## reduced-density amorphous InGaZnO₄ (ρ = 5.53 g cm⁻³), O atom (of those within 4 Å) whose 1s level changes most at an O vacancy (charge +2)
r²SCAN with half a core hole results
remark: such values missed their lab check; a learned potential made the glass; some sites include a lasting rearrangement of the glass
O K-edge NEXAFS centroid variability between sites (1 SD, n = 33): 0.32 eV
normalized first moment of the O K-edge XAS (528 to 548 eV, 1 eV broadening, aligned to the measured ZnO peak), averaged across the 3 sites with bonds to 1 Ga and 3 Zn: 538.93 eV
normalized first moment of the O K-edge XAS (528 to 548 eV, 1 eV broadening, aligned to the measured ZnO peak), averaged across the 5 sites with bonds to 2 In and 1 Ga: 538.59 eV
site-averaged O K-edge XANES centroid for O coordinated by 2 In + 1 Ga + 1 Zn (3 sites, range 528–548 eV, broadening 1 eV, aligned to the experimental ZnO peak): 538.31 eV
site-averaged O K-edge XANES centroid for O coordinated by 1 In + 1 Ga + 1 Zn (4 sites, range 528–548 eV, broadening 1 eV, aligned to the experimental ZnO peak): 538.64 eV
site-averaged O K-edge XANES centroid for O coordinated by 1 In + 1 Ga + 2 Zn (4 sites, range 528–548 eV, broadening 1 eV, aligned to the experimental ZnO peak): 538.66 eV